DFT results

crystal & space group & system & functional & remark & result \\
\hline
amorphous Ta$_{2}$O$_{5}$ at 4.7 OH per nm² with surface O-MoF$_{5}$* formed via O-H* + MoF$_{6}$ → O-MoF$_{5}$* + HF & - & H2 adsorbed, A = 1.27 nm², P = 10 Pa & transition-state theory on optB88-vdW//r²SCAN+rVV10 & not checked against measurements; one patch of a glass that a learned potential made; the precursor's own reaction is doubtful; the slab has a lower form & log10(θ) at adsorption-desorption equilibrium for the intact molecule, 250 °C, reactions ignored -7.6 \\
the gas-phase dissociation AlMe2(CH2tBu) → AlMe2 + CH2tBu & - & - & ωB97M-V//ωB97X-D3(BJ) & not checked against measurements & BDE at 0 K 3.49 eV \\
dried amorphous SiO2, with strained, exposed Si and 1.4 free OH per nm² & - & surface Si atom (bonded to 3 O, and to Cl of the adsorbate; 1.2 Å below the adsorbate-free surface's top heavy atom) beside reacted AlCl3 (split into AlCl2 (on O) and Cl (on Si)), coverage 0.69 per nm² & r²SCAN on r²SCAN+rVV10 geometries & one small patch, and a learned potential made the glass; the surface is metastable, as it has a lower form; other products may be lower & Bader effective charge of silicon in the ground state 3.16 e; Si Bader charge (core-hole state, incl. hole charge) 3.21 e \\
Cu & No. 225 & W-Cl complex formed by replacing two Cu atoms with one W and one Cl, separated by 2.47 Å, their lattice sites by 2.53 Å, 4 host atoms adjacent to both, 108-site supercell & r²SCAN & - & change in total relaxation volume on association of the two defects -0.5 Å^3; largest shift in position of any host atom 0.17 Å; partial charge on tungsten from Bader analysis 0.62 e; shortest tungsten-copper distance 2.56 Å; W off-site displacement 0.04 Å; partial charge on chlorine from Bader analysis -0.63 e \\